Computed values

formula & symmetry & theory & result \\
\hline
Y2Ti4Al3N3 & C2/c & DFT (r2SCAN) & plasma frequency 2.36 eV; rms Fermi velocity 2.51 ×10⁵ m/s; resistivity times mean free path 23.6 ×10⁻¹⁶ Ω m²; lowest plasma frequency 1.65 eV; highest plasma frequency 2.84 eV; resistivity times mean free path along best axis 17.4 ×10⁻¹⁶ Ω m² \\
Co2MgPbF8 & P2/m, No. 10 & r2SCAN+U & electron density of states mass 43 m_e; effective density of conduction states at 300 K 7.1e+21 per cm³; distance to the next conduction band of its spin 0.00 eV; hole mass 2.4 m_e; hole density of states mass 2.2 m_e; effective density of valence states at 300 K 8.1e+19 per cm³ \\